DFT results

Calculations on a Zn atom (bonded to 5 O at 2.04 to 2.17 Å; 1.7 Å into the amorphous HfO2 from the interface) in a stack of HfO$_{2}$ on InGaZn$_{4}$O$_{7}$ (both amorphous) with HSE06 (remark: one small model of the interface) yield an intrinsic-atomic-orbital (IAO) charge of Zn (ground state) of 1.54 e. Calculations on the gas-phase reaction ZnMe(StBu) → ZnMe(SH) + Me2C=CH2 with transition-state theory on CCSD(T)//PBE0-D3(BJ) (remark: not checked against measurements) yield a log10 of the high-pressure rate constant in s⁻¹ (200 °C) of -12.7, a log10 of the high-pressure rate constant in s⁻¹ (300 °C) of -7.9 and a log10 of the high-pressure rate constant in s⁻¹ (400 °C) of -4.6. Calculations on a native O interstitial in baddeleyite-type hafnium oxide (charge +1, spin 1/2, about C1 symmetry, nucleus: O with 1 O at 1.38 Å and 3 Hf at 2.17 to 2.77 Å, part of the defect and with the most spin) with PBEsol on HSE06 geometries (remark: the sign means little, as η is near 1) yield a quadrupole coupling eQVzz/h of ¹⁷O of 12.6 MHz. Calculations on the gas-phase reaction SnBr2 → SnBr + Br with a collision-limit estimate on CCSD(T)//PBE0-D3(BJ) (remark: not checked against measurements; spin-orbit coupling is treated only roughly) yield a log10 of an upper bound on the high-pressure rate constant in s⁻¹ (200 °C) of -19.4, a log10 of an upper bound on the high-pressure rate constant in s⁻¹ (300 °C) of -13.3 and a log10 of an upper bound on the high-pressure rate constant in s⁻¹ (400 °C) of -9.0. With r2SCAN+rVV10, we obtain for a free-standing ZrO$_{2}$ slab (parent phase: polar orthorhombic Pca21, orientation: (001), cation layers: 3) (spontaneous polarization along c, positive termination takes up 1 OH⁻ and negative termination 1 H⁺, both per 27 Å²) (remark: not checked against measurements) a mean cation Bader charge in cation layer 1 (counted from the polarization's positive face) of 2.64 e, a mean cation Bader charge in cation layer 2 (counted from the polarization's positive face) of 2.68 e and a mean cation Bader charge in cation layer 3 (counted from the polarization's positive face) of 2.64 e. With B3LYP-D4/C-PCM with no outer waters, we obtain for aqueous C5H8NO4⁻ (singlet, protonated at amine N; ligand, in any protonation state: L-glutamate) a N-H bond length of the most positive H of 1.025 Å and a zero-point energy of 366.1 kJ/mol. With r2SCAN-D4/SMD//B3LYP-D4, we obtain for water attack on cluster-modeled SiGe (GeH$_{2}$(OH)-SiH$_{3}$) with Ge-Si bond rupture in aqueous solution (direct mechanism in pure water, no adduct, 3 extra explicit H2O) (remark: this method missed its lab check; the change with temperature is unreliable; ωB97M-V's barriers for Ge and SiGe are far above those from measured etch rates) a log10 of the Eyring rate per bond in s⁻¹ (80 °C, in pure water) of -12.0 and a log10 of the Eyring rate per bond in s⁻¹ (160 °C, in pure water) of -8.8. With rev-vdW-DF2, we obtain for the reaction AlH2F* → AlHF* + H* on Al-terminated Al3Ti(110) a Al-H distance in the transition state (breaking bond) of 2.92 Å, a magnitude of the transition state's imaginary frequency (rigid slab) of 470 cm-1, a net Bader charge on the adsorbate in the transition state of -1.29 e and a zero-point correction to the forward barrier of -0.07 eV. Calculations on the reaction AlH(CH3CH(CH3)O)* → Al(CH3CH(CH3)O)* + H* on Al-terminated γ-TiAl(110) with harmonic transition-state theory on RPBE//rev-vdW-DF2 yield a log10 of the forward rate constant in s⁻¹ (200 °C) of 7.4, a log10 of the forward rate constant in s⁻¹ (300 °C) of 8.4, a log10 of the forward rate constant in s⁻¹ (400 °C) of 9.0 and a log10 of the backward rate constant in s⁻¹ (300 °C, per site at unit coverages) of 6.6. With ωB97X-D3(BJ), we obtain for gaseous Pb(OH) (name: hydroxolead) a harmonic wavenumber (mode 1 of 3 in ascending order) of 546 cm-1, a harmonic wavenumber (mode 2 of 3 in ascending order) of 711 cm-1 and a harmonic wavenumber (mode 3 of 3 in ascending order) of 3883 cm-1. With r²SCAN, we obtain for a freestanding 1.29-nm-thick (100)-oriented thin film of NiAl (nickel monoaluminide) (Pm$\bar{3}$m) (conduction along [011] at 300 K, ordered array of 6.1 fluorine adatoms per nm² on the upper face of 9 atomic layers ending in aluminum on both sides) (remark: not checked against measurements) a ballistic conductance per width (Fermi level shifted by -0.2 eV) of 16.2 G₀/nm, a ballistic conductance per width (Fermi level shifted by -0.1 eV) of 15.8 G₀/nm, a ballistic conductance per width (Fermi level shifted by +0.1 eV) of 15.9 G₀/nm and a ballistic conductance per width (Fermi level shifted by +0.2 eV) of 14.6 G₀/nm. With r2SCAN on HSE06 geometries, we obtain for substitutional Si on the Al site in α-alumina (R$\bar{3}$c) (charge 0, spin 1/2, about C3 symmetry, nucleus: O with 4 Al at 1.86 to 1.98 Å, 4.15 Å from the atom with the most spin, mean of 3 alike) (remark: this charge is never the stable one; in a test radical the isotropic part was over 25% off the all-electron value) an isotropic ¹⁷O hyperfine coupling a of -7.53 MHz and an axial ¹⁷O hyperfine coupling b (A∥ = a + 2b) of -0.48 MHz. Calculations on the nitrogen-on-oxygen substitutional defect in Ga$_{2}$O$_{3}$ (amorphous) (O site, originally CN = 3 with r(O–Ga) = 1.86, 1.86, 1.91 Å) with HSE06 (relaxed in HSE06) (remark: a learned potential made the glass; not checked against measurements, and a related check on crystals missed; one site in one model; includes a lasting rearrangement of the glass) yield an effective correlation energy U of -1.29 eV. With LAK, we obtain for Y$_{3}$Pd$_{2}$Si$_{3}$ (Cmcm) (r2SCAN-relaxed structure, a < b < c) a ballistic conductance per area (across the (111) plane) of 0.260 ×10¹⁵ S/m². With r2SCAN (VASP), we obtain for substitutional Sb on the In site at the (111) intrinsic stacking fault in InAs (indium arsenide) (F$\bar{4}$3m) (charge state 0, relative to its bulk site) (remark: not checked against measurements) a site energy (0.4 Å from the fault's middle towards the cation face, in hexagonal stacking) of -0.075 eV, a site energy (3.1 Å from the fault's middle towards the anion face, in hexagonal stacking) of -0.018 eV, a site energy (4.0 Å from the fault's middle towards the cation face, in cubic stacking) of -0.051 eV and a site energy (11.1 Å from the fault's middle towards the cation face, in cubic stacking) of -0.003 eV. Calculations on the reaction Cl* + aniline → NHPh* + HCl on Si(100)-(2×1) with two Cl per dimer, one on each dimer atom (surface cell area 1.18 nm²) with optB88-vdW//r2SCAN+rVV10 (remark: not checked against measurements) yield a reaction energy (from the separated reactants to the adsorbed products) of 0.00 eV, a reaction energy (from the separated reactants to the separated products) of 0.25 eV and a desorption energy of the gaseous product of 0.25 eV. Calculations on the initial uptake of MoCl5 after the inhibitor 3-hexyne (100 Pa; a layer with a one-molecule gap in each cell wherever it stays) on bare TiN(100) vs. a-SiO$_{2}$, σ(OH) = 4.1 nm⁻² (under 10 Pa of precursor) with transition-state theory on r2SCAN+rVV10 (no better than guessing on published processes) (remark: this method missed its lab check on sticking probabilities; first steps on ideal surfaces, not a film's selectivity; one patch of a glass that a learned potential made; the slab has a lower form; this approach missed its lab check on selectivity; uptake on SiO2 may be too low; uptake on TiN(100) is rough) yield a log10 of the uptake rate on TiN(100) over that on SiO2 (250 °C) of 1.0, a log10 of the uptake rate on TiN(100) over that on SiO2 (400 °C) of 1.8 and a log10 of the uptake rate on TiN(100) over that on SiO2 (550 °C) of 2.2. Calculations on Ti segregant at the coincidence interface between Cu(111) and β-Si$_{3}$N$_{4}$(0001) (0.50 nm² of interface per solute atom, surface cell ratio 9:1, relative rotation 0°, residual Si$_{3}$N$_{4}$ strain -0.3% / -0.3%) with GGA-PBEsol (remark: not checked against measurements; an idealized interface, with no sites tried inside the Si3N4) yield a segregation energy from a substitutional site in bulk Cu (negative if bound) (most stable site) of -0.69 eV. With transition-state theory on optB88-vdW//r2SCAN+rVV10, we obtain for tetraisopropoxohafnium adsorbed on methylated amorphous SiO$_{2}$ with 2.8 Si-CH$_{3}$/nm² and 1.4 OH/nm² (model of SiOCH) (surface cell area 1.45 nm²) (remark: not checked against measurements; one patch of a glass that a learned potential made; the slab may have a lower form) a Arrhenius activation energy of molecular desorption (250 °C) of 1.54 eV, a log10 of the rate constant of molecular desorption in s⁻¹ (150 °C) of 3.6, a log10 of the rate constant of molecular desorption in s⁻¹ (250 °C) of 7.1, a log10 of the rate constant of molecular desorption in s⁻¹ (350 °C) of 9.5 and a log10 of the rate constant of molecular desorption in s⁻¹ (450 °C) of 11.2. With r²SCAN, we obtain for 3C-SiC (F-43m) with Ga on 6.25% of the Si sites (3.0×10²¹ cm⁻³) (periodic array of neutral dopants, at the undoped r2SCAN lattice, no spin-orbit coupling) (remark: not checked against measurements) a band velocity relative to the undoped band's (corrected for the array's band folding, at the Fermi surface) of 0.96, a spectral weight kept by the unfolded band (at the Fermi surface) of 72 %, a share of the band on Ga (at the Fermi surface) of 7.8 % and a share of the band on the replaced atom before doping (at the Fermi surface) of 1.7 %. Calculations on SiH$_{4}$ adsorbate on a bare diamond(100) slab, symmetric (2×1) dimer reconstruction (non-dissociative adsorption, θ = 0.99 nm⁻²) with r2SCAN+rVV10 (remark: a lower magnetic state wasn't used; at best metastable, as a reacted form is lower in r2SCAN+rVV10) yield a deformation energy of the surface of 0.00 eV, a deformation energy of the adsorbate of 0.00 eV, an interaction energy of the deformed adsorbate and surface of -0.26 eV, a nonlocal dispersion term of the adsorption energy of -0.18 eV, a zero-point energy change on adsorption of 0.03 eV and a highest harmonic wavenumber of the adsorbate of 2238 cm-1. Calculations on MoSi2-type TaNi$_{2}$ (at the r2SCAN equilibrium geometry) with r2SCAN + Boltzmann transport with a constant mean free path (remark: this method missed its lab check; the lattice has imaginary phonons at 295 K in one or more functionals) yield an apparent carrier density from the size of the mean Hall coefficient at 295 K of 6.54 ×10²² cm⁻³ and a Hall mobility at 295 K per nm of mean free path of 0.710 cm²/(V s). Calculations on polar orthorhombic (Pca21) HfO2 with Sn on 25% of the cation sites (stress-free, one quasi-random Hf24Sn8O64 cell, uniform polarization reversal with the polar and spacer layers swapping roles) with GGA-PBEsol (remark: the same calculation in r2SCAN+rVV10 missed its lab check; real films switch at far lower fields) yield an intrinsic coercive field from the path's steepest slope (forward) of 12.8 MV/cm and an intrinsic coercive field from the path's steepest slope (backward) of 13.9 MV/cm. Calculations on N$_{2}$H$_{4}$* + Br* → NH$_{2}$NH* + HBr* on Mo(110) predosed to 5.3 Br per nm² (supercell area of 1.12 nm²) with RPBE//rev-vdW-DF2 (remark: the layer rearranges into a higher form than its reference, and a lower one may exist) yield a reverse activation barrier from the separately adsorbed products of 0.75 eV.